DFT-HSE06 run on intralayer Mo_i in freestanding 1L-MoS2 (2H, biaxial strain ε = +2%) finished: most stable charge with Fermi level in mid gap = 0.00 e, highest stable charge = 1 e, lowest stable charge = 0.00 e
DD-RSH-CAM run on diamond cubic silicon, Hf_Si center (remark: not converged with the cell's size; a charge may not be stable) finished: zero phonon line (electron capture at charge +1) = 0.93 eV, relaxation energy (electron capture at charge +1) = 0.18 eV, mean phonon energy (electron capture at charge +1) = 34 meV, lower bound on the Huang Rhys factor (electron capture at charge +1) = 5.2, classical barrier to nonradiative capture (electron capture at charge +1) = 0.80 eV, emission peak if radiative (electron capture at charge +1) = 0.75 eV
optB88-vdW//rev-vdW-DF2 run on *CCN → *C2 + *N on the Al/Ni-terminated NiAl(110) facet (remark: not checked against measurements) finished: reaction energy (each species adsorbed separately) = -0.30 eV
DFT-HSE06 run on 4H-silicon carbide, As_i center (remark: a lower state may be missing; the guest may have taken a host atom's site; the host's gap may be too narrow; this method missed its lab check) finished: transition level above valence band (+2/+1) = 1.36 eV, transition level below conduction band (+2/+1) = 1.78 eV, transition level above valence band (+1/0) = 1.84 eV, transition level below conduction band (+1/0) = 1.30 eV, transition level above valence band (0/-1) = 2.72 eV, transition level below conduction band (0/-1) = 0.42 eV
optB86b-vdW on r2SCAN geometries run on tetragonal CuAl2 (copper dialuminide) in I4/mcm, tetragonal, Au diffusion by exchange with a vacancy, on the Al sublattice, in a pair with one Al vacancy (remark: not checked against measurements; an upper bound; activation energies built on it missed their lab check) finished: migration barrier (along [001]) = 0.40 eV, upper bound on the migration barrier (within the (110) plane) = 0.62 eV, upper bound on the migration barrier (in all three dimensions) = 0.76 eV, top of the highest hop in which the guest moves (above the lowest guest-vacancy pair) = 0.37 eV
r2SCAN-D4//ωB97X-D3(BJ) run on gas-phase dissociative electron attachment e⁻ + SiMe3(tBu) → SiMe3 + tBu⁻ (remark: not checked against measurements) finished: thermochemical threshold energy at 0 K = 3.33 eV
rev-vdW-DF2 run on *SiCl2F → *SiCl2 + *F on the Ni/Si-terminated NiSi(111) facet finished: F-Si distance in the transition state (breaking bond) = 2.04 Å, magnitude of the transition state's imaginary frequency (rigid slab) = 112 cm-1, net Bader charge on the adsorbate in the transition state = -0.54 e, zero-point correction to the forward barrier = -0.04 eV
DFT-r2SCAN run on V_O–2F complex near the a-SiO2/a-InGaZnO4 interface in model 2, 5.7 Å deep in a-SiO2, measured from interface 2 (remark: one site in one model; not checked against measurements) finished: binding energy (positive if bound) relative to 2 separate atoms of interstitial F 5.4 Å into the amorphous SiO2 (Fermi level at the VBM of amorphous InGaZnO4) = 5.45 eV, binding energy (positive if bound) relative to 2 separate atoms of interstitial F 5.4 Å into the amorphous SiO2 (Fermi level at mid-gap of amorphous InGaZnO4) = 6.96 eV, binding energy (positive if bound) relative to 2 separate atoms of interstitial F 5.4 Å into the amorphous SiO2 (Fermi level at the CBM of amorphous InGaZnO4) = 7.84 eV
r2SCAN+rVV10//rev-vdW-DF2 run on scission of surface-bound CH3N(C)CH2 into surface-bound CH3NC and CH2 on the Al/Co termination of CoAl(110) (remark: the same calculation in rev-vdW-DF2 missed its lab check; the energy of spin polarization is rev-vdW-DF2's; the program warned about an electronic state; the slab's lower magnetic state isn't used) finished: activation barrier from the adsorbed reactant = 0.94 eV
rev-vdW-DF2 with HSE06 band edges run on monoclinic zirconium oxide in P2_1/c, monoclinic, Re_Zr center, chemical potentials referenced to the elemental phases (remark: not checked against measurements) finished: formation energy with Fermi level in mid gap = 7.25 eV, most stable charge with Fermi level in mid gap = 1 e
LAK on r2SCAN geometries run on a-InGaZnO4 obtained at a quenching rate of 270 K ps⁻¹, O atom (bonded to 2 In and 1 Zn; 3.26 Å from the defect) at an O vacancy holding one H (charge +1; as H on metal; the missing O was bonded to 1 In and 3 Zn; nearest metals Zn at 1.9 Å, Zn at 1.9 Å, Zn at 2.3 Å, In at 2.4 Å and Ga at 3.6 Å) (remark: such values missed their lab check; a learned potential made the glass) finished: quadrupole coupling C_Q of ¹⁷O = 4.91 MHz
LAK on r2SCAN geometries run on amorphous In-Zn mixed oxide with a molar In-to-Zn ratio of 1:2, O atom (neighbours In at 2.06 Å (which has 3 O), In at 2.19 Å (6 O), In at 2.20 Å (6 O); 1.71 Å from the defect) at an O vacancy holding two H (charge 0; as two H on metals; the missing O was bonded to 4 In; nearest metals In at 2.3 Å, In at 2.6 Å, In at 2.6 Å, In at 2.8 Å and Zn at 3.0 Å) (remark: such values missed their lab check; a learned potential made the glass) finished: quadrupole coupling C_Q of ¹⁷O = 4.14 MHz, field-gradient asymmetry η = 0.67
DFT-HSE06 run on vacancy-compensated Sb-doped ZrO2 (monoclinic, P21/c) with 12.5% Sb on cation sites and 3.12% vacancies on O sites, zero stress, one Zr28Sb4O62 special quasirandom structure (SQS) finished: mean static permittivity (at fixed strain) = 22.8, lowest principal static permittivity (at fixed strain) = 18.9, middle principal static permittivity (at fixed strain) = 23.0, highest principal static permittivity (at fixed strain) = 26.4
ωB97X-D3(BJ) run on gaseous HfCl4(NCMe), name: (acetonitrile)tetrachlorohafnium finished: Hirshfeld charge on the Hf atom = 0.60 e, Hirshfeld charge on each Cl atom = -0.21 e, Hirshfeld charge on the acetonitrile ligand = 0.25 e
rev-vdW-DF2 run on H-transfer step from adsorbed HN(CH3)2 to the Mo(111) surface, HN(CH3)2* → N(CH3)2* + H* (remark: this method missed its lab check) finished: activation barrier from the adsorbed reactant = 0.75 eV, energy of the transition state relative to the gas-phase reactant = -0.56 eV
ωB97M-V//ωB97X-D3(BJ) run on gaseous GeHBr3, name: tribromogermane finished: Br 4p share of the extra electron's orbital in the relaxed anion = 50 %, Ge 4s share of the extra electron's orbital in the relaxed anion = 24 %, Ge 4p share of the extra electron's orbital in the relaxed anion = 19 %, root-mean-square radius of the extra electron's orbital in the relaxed anion = 2.4 Å